Calculated properties

A substitutional Ir impurity at the Sc site in ScAl7N8 in Cm, monoclinic (atomically ordered alloy) was studied in DD-RSH-CAM, where its distance from the Ir atom to its nearest neighbour, N (charge +3) equals 1.84 Å, its displacement of the Ir atom from the lattice site (charge +3) equals 0.07 Å, its distance from the Ir atom to its nearest neighbour, N (charge +2) equals 1.90 Å, its displacement of the Ir atom from the lattice site (charge +2) equals 0.10 Å, its distance from the Ir atom to its nearest neighbour, N (charge +1) equals 1.96 Å and its displacement of the Ir atom from the lattice site (charge +1) equals 0.14 Å.